Simulation summary

linear response in r2SCAN gives Sc₆AsSe₅ in C2/m, monoclinic an electron-phonon coupling λ of 0.41.
the Boltzmann equation for a metal (r2SCAN, scaled by Ziman's formula, with PBEsol's spin-orbit correction) gives Sc₅Sb₄Te in Immm, orthorhombic a phonon-limited resistivity at 77 K by Ziman's formula in r2SCAN, with any correction for spin-orbit coupling of 2.97 μΩ cm.
DFT (r2SCAN) predicts that stannite-type CdCu₂SiTe₄ (temperature: 600, carriers: electrons, doping: 19) has a rate at which polar phonons scatter electrons in the pure crystal at 600 K of 31.0 per ps, an electrons' deformation potential of 4.5 eV and an electronic permittivity, as AMSET was given it of 10.8.
r2SCAN+rVV10 gives LiZrSe₂ (lithium zirconium selenide) in P-3m1, trigonal a calculated band gap of 0.00 eV.
DD-r2SCANH with spin-orbit coupling predicts that PaTaO₅ (protactinium tantalum oxide) in C2/c, monoclinic has a calculated band gap of 4.98 eV.
r2SCAN+rVV10 predicts that Ga₂Si₂O₇ in P2₁/c, monoclinic has a formation energy of -2.62 eV per atom.
r2SCAN+rVV10 predicts that PbO2 in Pnma has a magnetic moment of 0.00 μB per atom.
DFT (r2SCAN) gives Ti₂Ir₆B (titanium iridium boride) in Fm-3m, cubic a volume of 13.7 Å³ per atom.
r2SCAN+rVV10 gives MnGe₂Se₄ in R-3m, rhombohedral a free path beyond which half of the heat is carried at 300 K by the Boltzmann equation in r2SCAN of 14.6 nm and a share of the heat-carrying phonons' scattering that is by four-phonon collisions at 300 K by the Boltzmann equation in r2SCAN of 11.0 %.
DFT (r2SCAN) gives Mg₃Ag intermetallic in P6₃/mmc, hexagonal a density of 3.81 g/cm³, an energy above competing phases of 19 meV/atom, a cohesive energy of 2.11 eV/atom and a states at Fermi level of 0.29 per eV per atom.
DFT (r2SCAN) gives La₃MgN (lanthanum magnesium nitride) in Pm-3m, cubic a volume of 27.8 Å³ per atom.
r2SCAN+rVV10 predicts that Cs₃AlO₃ (cesium aluminum oxide) in P2₁/c, monoclinic has a shear modulus of 12 GPa and a Young's modulus of 31 GPa.
DFT (r2SCAN) predicts that the (120) surface of AgCu2AsS4 in Pmn21 has a surface energy of 0.33 J/m².
DFT (r2SCAN) predicts that a (10-17) slab of Y₂GaTe (yttrium gallium telluride) in R-3m, rhombohedral has a work function of 4.05 eV.
G0W0 with spin-orbit coupling gives Y₂BeO₄ (yttrium beryllium oxide) in Pnma, orthorhombic a calculated band gap of 6.54 eV.
DFT (r2SCAN) predicts that LN-type zinc metastannate has a lattice thermal conductivity along a at 300 K by the Boltzmann equation in r2SCAN of 7.63 W/(m K), a lattice thermal conductivity along b at 300 K by the Boltzmann equation in r2SCAN of 7.63 W/(m K), a lattice thermal conductivity along c at 300 K by the Boltzmann equation in r2SCAN of 8.74 W/(m K), a free path beyond which half of the heat is carried at 300 K by the Boltzmann equation in r2SCAN of 59.5 nm, a mean lattice thermal conductivity with one isotope of each element at 300 K by the Boltzmann equation in r2SCAN of 8.10 W/(m K) and a share of the heat-carrying phonons' scattering that is by four-phonon collisions at 300 K by the Boltzmann equation in r2SCAN of 13.1 %.